{"compound": "wurtzite InN", "system": "+1% biaxial strain in the (10-10) plane", "method": "PBEsol", "energy relative to the unstrained cell [meV/atom]": 1.947, "mean in-plane stress, positive in tension [GPa]": 2.146}
{"compound": "TaNbC2", "space_group": "P-6m2", "system": "+1% uniaxial strain along [11-20]", "method": "PET-OMat-S (machine-learned potential)", "energy relative to the unstrained cell [meV/atom]": 0.125, "uniaxial stress, positive in tension [GPa]": 0.389}
{"compound": "ordered GaP₀.₂As₀.₈", "space_group": "I-4", "system": "+1.5% biaxial strain in the (001) plane", "method": "PBE", "energy relative to the unstrained cell [meV/atom]": 3.470, "mean in-plane stress, positive in tension [GPa]": 1.584}
{"compound": "CoPd3Ni2", "space_group": "C2/m", "system": "-4.5% uniaxial strain along [001]", "method": "EAM (force field)", "energy relative to the unstrained cell [meV/atom]": 12.85, "uniaxial stress, positive in tension [GPa]": -6.476}
{"compound": "cubic Laves phase ZrW₂", "system": "-1.2% uniaxial strain along [111]", "method": "PET-MAD-S 1.6 (machine-learned potential)", "energy relative to the unstrained cell [meV/atom]": 2.124, "uniaxial stress, positive in tension [GPa]": -3.102}
{"compound": "BaSr3F8", "space_group": "R-3m", "system": "+0.5% biaxial strain in the (0001) plane", "method": "PBEsol", "energy relative to the unstrained cell [meV/atom]": 0.118, "mean in-plane stress, positive in tension [GPa]": 0.550}
{"compound": "K₂SeBr₆", "space_group": "Fm-3m", "system": "-1% biaxial strain in the (001) plane", "method": "PET-OMAD-S (machine-learned potential)", "energy relative to the unstrained cell [meV/atom]": 0.430, "mean in-plane stress, positive in tension [GPa]": -0.229}
{"compound": "Ti₄NiP", "space_group": "P4/mcc", "system": "+1.5% biaxial strain in the (100) plane", "method": "PET-OMat-S (machine-learned potential)", "energy relative to the unstrained cell [meV/atom]": 3.836, "mean in-plane stress, positive in tension [GPa]": 2.764}
{"compound": "CsO3Cl", "space_group": "R3m", "system": "+1.5% biaxial strain in the (11-20) plane, other dimensions held", "method": "PBE+D3(BJ)", "energy relative to the unstrained cell [meV/atom]": 1.009, "mean in-plane stress, positive in tension [GPa]": 0.501}
{"compound": "GeS", "system": "2D sheet, +1.5% biaxial strain in its plane", "method": "PBE", "energy relative to the unstrained cell [meV/atom]": 2.435, "mean in-plane stress, positive in tension [N/m]": 0.628}
{"compound": "Ba₂CrMnO₆", "space_group": "P-3m1", "system": "+2% biaxial strain in the (0001) plane, other dimensions held", "method": "PET-OMat-S (machine-learned potential)", "energy relative to the unstrained cell [meV/atom]": 6.576, "mean in-plane stress, positive in tension [GPa]": 3.507}
{"compound": "AsTe", "space_group": "Fm-3m", "system": "-1% biaxial strain in the (111) plane", "method": "PBE", "energy relative to the unstrained cell [meV/atom]": 0.799, "mean in-plane stress, positive in tension [GPa]": -0.596}
{"compound": "ordered NaMg₀.₅Zn₀.₅As", "space_group": "P-4m2", "system": "+2% biaxial strain in the (001) plane, other dimensions held", "method": "PBEsol", "energy relative to the unstrained cell [meV/atom]": 4.010, "mean in-plane stress, positive in tension [GPa]": 1.784}
{"compound": "WCu", "space_group": "P4/mmm", "system": "-3% biaxial strain in the (001) plane, other dimensions held", "method": "PET-OMAD-S (machine-learned potential)", "energy relative to the unstrained cell [meV/atom]": 44.33, "mean in-plane stress, positive in tension [GPa]": -18.73}
{"compound": "ordered Hf₀.₅Zr₀.₂₅Ti₀.₂₅N", "space_group": "Cmmm", "system": "+3.6% shear strain between [001] and [010]", "method": "PET-OMAD-S (machine-learned potential)", "energy relative to the unstrained cell [meV/atom]": 4.752, "shear stress [GPa]": 3.850}
{"compound": "ordered Cd₀.₂Mg₀.₈O", "space_group": "I-4m2", "system": "+0.8% biaxial strain in the (001) plane", "method": "PBEsol", "energy relative to the unstrained cell [meV/atom]": 0.424, "mean in-plane stress, positive in tension [GPa]": 0.571}
{"compound": "HfSSe", "space_group": "P3m1", "system": "+1% biaxial strain in the (0001) plane", "method": "PBE+D3(BJ)", "energy relative to the unstrained cell [meV/atom]": 2.059, "mean in-plane stress, positive in tension [GPa]": 1.493}
{"compound": "B2 NiAl", "system": "+1.2% uniaxial strain along [001]", "method": "MACE-MPA-0 (machine-learned potential)", "energy relative to the unstrained cell [meV/atom]": 0.449, "uniaxial stress, positive in tension [GPa]": 0.973}
{"compound": "Li2PtGa", "space_group": "F-43m", "system": "+3% biaxial strain in the (110) plane, other dimensions held", "method": "SevenNet-l3i5 (machine-learned potential)", "energy relative to the unstrained cell [meV/atom]": 12.28, "mean in-plane stress, positive in tension [GPa]": 4.293}
{"compound": "K₂PdCl₄", "space_group": "P4/mmm", "system": "-0.75% biaxial strain in the (001) plane", "method": "PBEsol", "energy relative to the unstrained cell [meV/atom]": 0.449, "mean in-plane stress, positive in tension [GPa]": -0.238}
{"compound": "orthorhombic MgSiN₂", "system": "-1.2% biaxial strain in the (010) plane", "method": "PET-OMat-S (machine-learned potential)", "energy relative to the unstrained cell [meV/atom]": 2.589, "mean in-plane stress, positive in tension [GPa]": -3.181}
{"compound": "PNbS₄", "space_group": "I-4", "system": "-1% biaxial strain in the (001) plane", "method": "PBE", "energy relative to the unstrained cell [meV/atom]": 0.206, "mean in-plane stress, positive in tension [GPa]": -0.112}
{"compound": "ordered Si₀.₂₅Ge₀.₇₅O₂", "space_group": "C2", "system": "-2.4% biaxial strain in the (010) plane", "method": "PET-MAD-S 1.6 (machine-learned potential)", "energy relative to the unstrained cell [meV/atom]": 2.335, "mean in-plane stress, positive in tension [GPa]": -1.102}
{"compound": "cubic BaTiO3", "space_group": "Pm-3m", "system": "+2.4% biaxial strain in the (111) plane, other dimensions held", "method": "PBE+U", "energy relative to the unstrained cell [meV/atom]": 17.19, "mean in-plane stress, positive in tension [GPa]": 8.493}